Calculated properties

formula	symmetry	system	theory	remark	result
La2ScFeO6	#2	-	PBEsol+DMFT	not the ground state	maximum PM-phase persistent d-shell moment 4.687 μ_B; largest instantaneous d-electron local moment 4.716 μ_B
ZrPd2O6	#162	substitutional Ag impurity at the Pd site, 1/6 substitution	r²SCAN	-	total spin moment per cell 1 μ_B; largest atomic spin magnetic moment 0.403 μ_B
ZnW8N9	#160	dopants far apart	N12	doubtful: it includes the strain energy of another functional's geometry	binding energy Eb of the defect pair (negative for attraction) 0.018 eV
Ti8C2N3	#12	-	r²SCAN	-	near-Fermi-level density of states (DOS, window half-width ≈ 0.4 eV) 0.505 states/eV per atom
Zr2Si	#140	-	MGGAC	-	near-Fermi-level density of states (DOS, window half-width ≈ 0.4 eV) 0.480 states/eV per atom
Cu3SbSe4	#121	substitutional Sc impurity at the Sb site, 1/4 substitution	r2SCAN+D3(BJ)-ATM	-	near-Fermi-level density of states (DOS, window half-width ≈ 0.4 eV) 0.439 states/eV per atom
rock salt ScS	-	substitutional Ge impurity at the Sc site, 1/16 substitution	PET-MAD-S 1.6 (machine-learned potential)	-	substitution energy E_sub 4.38 eV
Ge5S2Se2Te	Cm	neutral Ge vacancy (site 5 of 5), 30-atom cell	HSE06	-	calculated widest band gap in the vicinity of the Fermi level 0.599 eV; calculated occupied-unoccupied gap 0.000 eV